Computed values

Calculations on WMo2 (P-1) (+3% biaxial strain in the (010) plane, other dimensions held) with MVS yield a calculated Eg of 0.0 eV.

Calculations on HgMgSe2 (Pmc21) (+2.4% biaxial strain in the (001) plane) with HSE06 yield a calculated Eg of 1.5 eV.

Calculations on GaAl3Sb3As (Pmm2) (-1.5% biaxial strain in the (100) plane) with PBE0-1/3 yield a calculated Eg of 2.3 eV.

Calculations on Hg7S3SeTe3 (R3m) (on the lattice of Cd7S3SeTe3) with PBEsol yield a calculated Eg of 0.0 eV.